Co3Nb2Zn (P63/mmc) by r2SCAN meta-GGA → plasma frequency 3.02 eV, rms Fermi velocity 2.25 ×10⁵ m/s, resistivity times mean free path 13.7 ×10⁻¹⁶ Ω m², lowest plasma frequency 2.97 eV, highest plasma frequency 3.13 eV, resistivity times mean free path along best axis 13.0 ×10⁻¹⁶ Ω m²
NiSnZr4 (P4/mcc) by r2SCAN meta-GGA → plasma frequency 2.98 eV, rms Fermi velocity 2.88 ×10⁵ m/s, resistivity times mean free path 17.3 ×10⁻¹⁶ Ω m², lowest plasma frequency 2.43 eV, highest plasma frequency 3.86 eV, resistivity times mean free path along best axis 10.7 ×10⁻¹⁶ Ω m²
Mg2Ni12Si7 (P-6) by r2SCAN meta-GGA → plasma frequency 2.66 eV, rms Fermi velocity 2.57 ×10⁵ m/s, resistivity times mean free path 21.0 ×10⁻¹⁶ Ω m², lowest plasma frequency 2.66 eV, highest plasma frequency 2.67 eV, resistivity times mean free path along best axis 18.7 ×10⁻¹⁶ Ω m²
BaCa4Zn2 (Cmmm) by r2SCAN meta-GGA → plasma frequency 2.65 eV, rms Fermi velocity 3.22 ×10⁵ m/s, resistivity times mean free path 24.6 ×10⁻¹⁶ Ω m², lowest plasma frequency 2.42 eV, highest plasma frequency 2.87 eV, resistivity times mean free path along best axis 20.3 ×10⁻¹⁶ Ω m²
BiLa4PSb2 (P2/m) by r2SCAN+rVV10 → plasma frequency 0.86 eV, rms Fermi velocity 3.60 ×10⁵ m/s, resistivity times mean free path 258 ×10⁻¹⁶ Ω m², lowest plasma frequency 0.79 eV, highest plasma frequency 0.96 eV, resistivity times mean free path along best axis 211 ×10⁻¹⁶ Ω m²
B4FeRh4Y2 (Fmmm) by r2SCAN meta-GGA → plasma frequency 2.88 eV, rms Fermi velocity 4.83 ×10⁵ m/s, resistivity times mean free path 29.4 ×10⁻¹⁶ Ω m², lowest plasma frequency 2.83 eV, highest plasma frequency 2.96 eV, resistivity times mean free path along best axis 28.9 ×10⁻¹⁶ Ω m²
Mo6PbSe8 (R-3) by r2SCAN meta-GGA → plasma frequency 1.24 eV, rms Fermi velocity 1.77 ×10⁵ m/s, resistivity times mean free path 60.9 ×10⁻¹⁶ Ω m², lowest plasma frequency 1.14 eV, highest plasma frequency 1.42 eV, resistivity times mean free path along best axis 48.8 ×10⁻¹⁶ Ω m²
Co7Mg4Sb6 (Im-3m) by r2SCAN meta-GGA → plasma frequency 1.62 eV, rms Fermi velocity 2.60 ×10⁵ m/s, resistivity times mean free path 51.5 ×10⁻¹⁶ Ω m², spin polarisation of current 12 %